{"compound": "ordered Zn₀.₂₅Cd₀.₂₅Hg₀.₅Se₀.₂₅Te₀.₇₅", "space_group": "Pmm2", "method": "MS2", "remark": "doubtful: it includes the strain energy of another functional's geometry", "energy of mixing ΔE_mix (reference states: Cd₂Hg₂SeTe₃ and Zn₂Hg₂SeTe₃, both in space group Pmm2) [meV atom⁻¹]": 7.808}